Computed values

When an isolated pair of neutral Pd and Pt atoms (lowest electronic state found, relative to the separate atoms) is calculated with scalar-relativistic MP2 (remark: not checked against measurements; lacks spin-orbit coupling, which matters here), the interaction energy (1.8 Å apart) is 3.580 eV, the interaction energy (2 Å apart) is -0.489 eV and the interaction energy (2.2 Å apart) is -1.448 eV. When an isolated pair of neutral In and Ir atoms (lowest electronic state found, relative to the separate atoms) is calculated with scalar-relativistic PBE0 (remark: not checked against measurements; lacks spin-orbit coupling, which matters here), the interaction energy (1.1 Å apart) is 187.2 eV, the interaction energy (1.2 Å apart) is 120.8 eV, the interaction energy (1.3 Å apart) is 77.93 eV, the interaction energy (1.4 Å apart) is 50.10 eV, the interaction energy (1.5 Å apart) is 31.94 eV and the interaction energy (1.6 Å apart) is 20.01 eV. When a single gas-phase pair of neutral Ga and Y atoms (ΔE = E_pair − ΣE_atom, lowest electronic state identified) is calculated with scalar-relativistic PBE0 (remark: not checked against measurements), the interaction energy (0.3 Å apart) is 7794.9 eV, the interaction energy (0.35 Å apart) is 5241.6 eV, the interaction energy (0.4 Å apart) is 3653.8 eV, the interaction energy (0.45 Å apart) is 2600.5 eV, the interaction energy (0.5 Å apart) is 1909.4 eV and the interaction energy (0.6 Å apart) is 1063.3 eV. We ran scalar-relativistic MP2 on a single gas-phase pair of neutral O and Re atoms (ΔE = E_pair − ΣE_atom, lowest electronic state identified) (remark: not checked against measurements) and found that its interaction energy (0.2 Å apart) is 9373.1 eV, its interaction energy (0.3 Å apart) is 3728.1 eV, its interaction energy (0.35 Å apart) is 2482.0 eV, its interaction energy (0.4 Å apart) is 1705.9 eV, its interaction energy (0.45 Å apart) is 1209.7 eV and its interaction energy (0.5 Å apart) is 877.8 eV. When a single gas-phase pair of neutral Cr and Sb atoms (ΔE = E_pair − ΣE_atom, lowest electronic state identified) is calculated with scalar-relativistic LDA (remark: not checked against measurements), the interaction energy (1.3 Å apart) is 44.70 eV, the interaction energy (1.4 Å apart) is 28.65 eV, the interaction energy (1.5 Å apart) is 17.99 eV, the interaction energy (1.6 Å apart) is 10.87 eV, the interaction energy (1.8 Å apart) is 2.584 eV and the interaction energy (2 Å apart) is -0.970 eV. When a single gas-phase pair of neutral Ar and Fe atoms (ΔE = E_pair − ΣE_atom, lowest electronic state identified) is calculated with scalar-relativistic MP2 (remark: not checked against measurements; less sure, as one determinant describes the pair poorly), the interaction energy (1.5 Å apart) is 8.806 eV and the interaction energy (2.2 Å apart) is 1.144 eV. When an isolated pair of neutral He and Rh atoms (lowest electronic state found, relative to the separate atoms) is calculated with scalar-relativistic CCSD(T) (remark: not checked against measurements), the interaction energy (1.4 Å apart) is 1.628 eV, the interaction energy (1.5 Å apart) is 0.939 eV, the interaction energy (1.6 Å apart) is 0.575 eV, the interaction energy (1.8 Å apart) is 0.535 eV, the interaction energy (2 Å apart) is 0.361 eV and the interaction energy (2.2 Å apart) is 0.231 eV. When a single gas-phase pair of neutral Al and Co atoms (ΔE = E_pair − ΣE_atom, lowest electronic state identified) is calculated with scalar-relativistic r2SCAN (remark: not checked against measurements), the interaction energy (0.45 Å apart) is 950.5 eV, the interaction energy (0.5 Å apart) is 700.0 eV, the interaction energy (0.6 Å apart) is 403.8 eV and the interaction energy (0.7 Å apart) is 245.6 eV. We ran scalar-relativistic LDA on an isolated pair of neutral He and V atoms (lowest electronic state found, relative to the separate atoms) (remark: not checked against measurements) and found that its interaction energy (0.6 Å apart) is 74.13 eV, its interaction energy (0.7 Å apart) is 46.18 eV, its interaction energy (0.8 Å apart) is 29.51 eV, its interaction energy (0.9 Å apart) is 18.70 eV, its interaction energy (1 Å apart) is 11.69 eV and its interaction energy (1.1 Å apart) is 7.025 eV. When a single gas-phase pair of neutral Xe and Bi atoms (ΔE = E_pair − ΣE_atom, lowest electronic state identified) is calculated with scalar-relativistic r2SCAN (remark: not checked against measurements), the interaction energy (0.9 Å apart) is 628.8 eV, the interaction energy (1 Å apart) is 404.4 eV and the interaction energy (1.1 Å apart) is 265.4 eV. When a neutral Cl atom interacting with a second neutral Cl atom in vacuum (ΔE = E_pair − ΣE_atom, lowest electronic state identified) is calculated with scalar-relativistic r2SCAN (remark: not checked against measurements), the interaction energy (0.45 Å apart) is 939.4 eV, the interaction energy (0.5 Å apart) is 704.0 eV, the interaction energy (0.6 Å apart) is 427.0 eV, the interaction energy (0.7 Å apart) is 279.0 eV, the interaction energy (0.8 Å apart) is 187.9 eV and the interaction energy (0.9 Å apart) is 123.2 eV. We ran scalar-relativistic CCSD(T) on an isolated pair of neutral Al and Ba atoms (lowest electronic state found, relative to the separate atoms) (remark: not checked against measurements) and found that its interaction energy (0.8 Å apart) is 305.0 eV, its interaction energy (0.9 Å apart) is 202.0 eV, its interaction energy (1 Å apart) is 140.7 eV, its interaction energy (1.1 Å apart) is 101.0 eV, its interaction energy (1.2 Å apart) is 72.93 eV and its interaction energy (1.3 Å apart) is 51.91 eV. When a single gas-phase pair of neutral Tc and Au atoms (ΔE = E_pair − ΣE_atom, lowest electronic state identified) is calculated with scalar-relativistic LDA (remark: not checked against measurements), the interaction energy (0.4 Å apart) is 7706.2 eV, the interaction energy (0.45 Å apart) is 5359.4 eV, the interaction energy (0.5 Å apart) is 3811.8 eV, the interaction energy (0.6 Å apart) is 2079.9 eV, the interaction energy (0.7 Å apart) is 1202.4 eV and the interaction energy (0.8 Å apart) is 705.5 eV. We ran scalar-relativistic MP2 on an isolated pair of neutral P and Ga atoms (lowest electronic state found, relative to the separate atoms) (remark: not checked against measurements) and found that its interaction energy (0.2 Å apart) is 8831.4 eV, its interaction energy (0.25 Å apart) is 5522.1 eV, its interaction energy (0.3 Å apart) is 3591.7 eV, its interaction energy (0.35 Å apart) is 2414.8 eV, its interaction energy (0.4 Å apart) is 1687.6 eV and its interaction energy (0.45 Å apart) is 1223.5 eV. We ran scalar-relativistic r2SCAN on a single gas-phase pair of neutral Na and Ba atoms (ΔE = E_pair − ΣE_atom, lowest electronic state identified) (remark: not checked against measurements) and found that its interaction energy (0.2 Å apart) is 10678.3 eV, its interaction energy (0.25 Å apart) is 6582.7 eV, its interaction energy (0.3 Å apart) is 4377.0 eV, its interaction energy (0.35 Å apart) is 3035.5 eV, its interaction energy (0.4 Å apart) is 2143.3 eV and its interaction energy (0.45 Å apart) is 1549.8 eV. We ran scalar-relativistic LDA on a single gas-phase pair of neutral Rh and Ta atoms (ΔE = E_pair − ΣE_atom, lowest electronic state identified) (remark: not checked against measurements) and found that its interaction energy (0.35 Å apart) is 10855.6 eV, its interaction energy (0.4 Å apart) is 7416.0 eV, its interaction energy (0.45 Å apart) is 5148.2 eV, its interaction energy (0.5 Å apart) is 3615.4 eV, its interaction energy (0.6 Å apart) is 1920.2 eV and its interaction energy (0.7 Å apart) is 1088.2 eV.